DFT results

formula, case, functional, remark, r(Al···I) of the scissile bond in the transition structure [angstrom], q_Bader(ads) at the TS [e], ZPE correction to the forward barrier [eV]
AlI3* dissociating to AlI2* + I* on Al/Ni-terminated NiAl(110) at 2.4 acac/nm², "1.64 nm² cell, acac: acetylacetonate", rev-vdW-DF2, the saddle has no imaginary mode on a rigid slab; DFT didn't follow the whole path, 3.33, -0.22, 0.00